Simulation summary

Within r2SCAN shifted to the HSE06 gap, rhombohedral RbZn2(BO3)Cl2 [R32, No. 155] is found to have a static index of refraction (electronic only) of 1.55, a clamped-ion dielectric permittivity ε(∞) of 2.39, a refractive index at 589 nm of 1.56, a static electronic birefringence of 0.015, a birefringence value (Δn) at λ = 589 nm of 0.017 and a reciprocal dispersive power of 54.
orthorhombic CaYRu2In4 [Amm2, No. 38] was studied in DFT-r2SCAN, where its ωp equals 3.09 eV, its Fermi velocity vF (rms) equals 4.38 ×10⁵ m/s, its λ × ρ0 equals 23.7 ×10⁻¹⁶ Ω m², its lowest Drude plasma frequency equals 2.60 eV, its maximum Drude plasma frequency equals 3.69 eV and its resistivity × MFP along the best axis equals 17.2 ×10⁻¹⁶ Ω m².
Within DFT-r2SCAN, LaOS [I4/mmm] is found to have a Vzz at the La nucleus of 11.5 ×10²¹ V/m², an asymmetry parameter of the electric field gradient at La of 0.00, a size of the La NMR quadrupolar coupling CQ of 57.1 MHz, a highest ν_NQR(La) of 12.2 MHz, a Vzz at the O nucleus of 0.98 ×10²¹ V/m² and an asymmetry parameter of the electric field gradient at O of 0.00.
monoclinic RbTiP2O7 [P21/c, No. 14] was studied in r2SCAN+U, where its n(Rb 4p) per atom summed over filled states equals 6.0, its VBM-referenced center of mass of the occupied Rb 4p partial DOS equals -10.79 eV, its n(Ti 3d) per atom summed over filled states equals 2.0, its VBM-referenced center of mass of the occupied Ti 3d partial DOS equals -3.25 eV, its n(P 3p) per atom summed over filled states equals 1.0 and its VBM-referenced center of mass of the occupied P 3p partial DOS equals -7.37 eV.